{"formula": "(001) LaIrAl2 surface", "sg": "Cmcm, orthorhombic", "case": "3.7 Å film", "xc": "r²SCAN", "work function φ [eV]": 3.55}
{"formula": "ZnGa5O8", "sg": "I-4m2, tetragonal", "case": "neutral V_Ga (4-fold site), 28-atom cell, from the pure elements", "xc": "SevenNet-0 (machine-learned potential)", "formation energy E_f [eV]": 1.72}
{"formula": "Ca3Ga4Al2", "sg": "C2/m, monoclinic", "xc": "HSEsol", "near-Fermi-level density of states (DOS, window half-width ≈ 0.2 eV) [states/eV per atom]": 0.293}
{"formula": "Ca3Pt3Cu", "sg": "Cmcm", "case": "Zn substituting for Cu, 1 in 6", "xc": "PBEsol", "energy of substitution [eV]": -0.67}
{"formula": "Mg3Cd5Se8", "sg": "Pm, monoclinic", "case": "neutral V_Se (site 1 of 6), 32-atom cell", "xc": "HSE06", "computed maximum bandgap in the neighbourhood of the Fermi energy [eV]": 2.663, "computed gap between the highest occupied and lowest unoccupied levels [eV]": 2.663}
{"formula": "Sn2Se3Te", "sg": "Pm, monoclinic", "case": "sheet, 1 layer", "xc": "mBEEF", "remark": "doubtful", "ionization potential (IP) [eV]": 5.93}
{"formula": "HfZrNb2Sn2", "sg": "Fmm2", "xc": "PET-OMat-S (machine-learned potential)", "G_VRH [GPa]": 37.69, "modulus of elasticity (Hill average) [GPa]": 102.6, "C11 [GPa]": 141.6, "C12 [GPa]": 123.3, "C13 [GPa]": 89.05, "C33 [GPa]": 229.6}
{"formula": "Hf2RuGe2", "sg": "P4/mbm, tetragonal", "case": "neutral V_Ru, 30-atom cell", "xc": "PBEsol", "near-Fermi-level density of states (DOS, window half-width ≈ 0.4 eV) [states/eV per atom]": 0.386}
{"formula": "(100) BaAuSn surface", "sg": "Imm2, orthorhombic", "case": "4.9 Å film", "xc": "r²SCAN", "surface energy per unit area [J m-2]": 0.62}
{"formula": "(100) Ca3PdZn8 surface", "sg": "C2/m, monoclinic", "case": "13.1 Å film", "xc": "r²SCAN", "work function φ [eV]": 3.28}
{"formula": "Cd3HgTe4", "sg": "Amm2, orthorhombic", "case": "In_Hg, 1 in 4", "xc": "OFR2", "computed maximum bandgap in the neighbourhood of the Fermi energy [eV]": 0.297, "computed gap between the highest occupied and lowest unoccupied levels [eV]": 0.000, "expt.": "Cd0.75Hg0.25Te (alloy, F-43m): optical gap = 1.03 eV (film, electrodeposited, annealed at 300 C, optical absorption)"}
{"formula": "Sr2AuZn3", "sg": "Fmmm", "case": "neutral Zn vacancy (site 1 of 2), 36-atom cell, from the pure elements", "xc": "HSE06", "remark": "doubtful: it includes the strain energy of another functional's geometry", "formation energy E_f [eV]": 0.58}